Calculated properties

compound, method, remark, electronic energy of reaction [eV], "Gibbs reaction energy at 200 °C, all gases at 1 bar each [eV]", "Gibbs reaction energy at 300 °C, all gases at 1 bar each [eV]", "Gibbs reaction energy at 400 °C, all gases at 1 bar each [eV]"
iridium deposition via IrH(PF3)4(g) + 1/6 CH3CH(CH3)OH(g) → Ir(s) + 4 PF3(g) + 1/2 CH4(g) + 1/6 H2O(g), RPBE//rev-vdW-DF2, "this method missed its lab check, putting depositions too far uphill", 1.29, -1.57, -2.11, -2.65